Simulation summary

Within r2SCAN, an O atom (bonded to 2 Ga and 2 Zn; to 1 Ga and 2 Zn without the defect; 3.44 Å from the defect) at an O vacancy holding one H (charge -1; as H on metal; the missing O was bonded to 2 In and 1 Ga; nearest metals In at 1.4 Å, In at 2.1 Å, Ga at 2.7 Å, Ga at 3.2 Å and Zn at 3.2 Å) in amorphous InGaZnO4 of low density (5.53 g/cm³) (remark: such values missed their lab check; a learned potential made the glass; it may ionize in a larger cell; metals trap two of the electrons, and in HSE06 such forms are almost never as stable as charge +1) is found to have a quadrupole coupling C_Q of ¹⁷O of -4.86 MHz and a field-gradient asymmetry η of 0.85.
Within ωB97X-D3(BJ), the reactant complex of the gas-phase abstraction Ir(MeCp)(chd) + OH → Ir(cyclo[C(CH2)CHCHCHCH])(chd) + H2O (doublet; chd: 1,3-cyclohexadiene) is found to have a C-H distance (bond that the reaction breaks) of 1.10 Å, a C-H Mayer bond order (bond that the reaction breaks) of 0.94, a O-H distance (bond that the reaction forms) of 2.33 Å and a O-H Mayer bond order (bond that the reaction forms) of 0.03.